When the gas-phase reaction MoOCl4 + Si(OOH)(OSiH3)3 → Mo(OOSi(OSiH3)3)(OH)Cl4 (second reactant: a molecular model of a hydroperoxide; surface modeled: silica) is calculated with ωB97X-D3(BJ) (remark: the new group bends back onto the metal, which a surface may not allow), the distance in the product between the formerly bonded H and O atoms is 3.44 Å and the MBO of the newly formed Mo–O bond in the product is 0.95.

When the gas-phase protonolysis TS for Hf(CH$_3$O)$_4$ + HI → Hf(CH$_3$O)$_3$I + CH$_3$OH (singlet pathway) is calculated with ωB97X-D3(BJ), the d(H–O) of the forming bond is 1.66 Å and the Mayer bond order of the incipient H···O bond is 0.09.

When the product complex of the gas-phase protolysis MoO2(acac)2 + HCl → MoO2(acac)Cl + Hacac (singlet; Hacac: acetylacetone (enol), acac: acetylacetonate) is calculated with ωB97X-D3(BJ), the H–O distance (bond formed in the reaction) is 1.00 Å and the H-O Mayer bond order (bond formed by the reaction) is 0.89.